First-principles data

Compound & Symmetry & Theory & Remark & Alloy formation enthalpy from the Pm parent compounds InSbSe and InSbS [meV/atom] \\
\hline
In$_4$S$_3$Sb$_4$Se & Cm & vdW-DF-C09 & doubtful: it includes the strain energy of another functional's geometry & -0.056 \\